Computed values

r²SCAN on HSE06 geometries run on diamond cubic Si, complex formed by substitutional Au and a H interstitial defect, charge +1, spin 1/2, about C1 symmetry, nucleus: Si with 4 Si at 2.35 to 2.36 Å, 3.78 Å from the atom with the most spin (remark: the isotropic part lacks core polarization) finished: isotropic ²⁹Si hyperfine coupling a = -17.8 MHz, axial ²⁹Si hyperfine coupling b (A∥ = a + 2b) = -4.28 MHz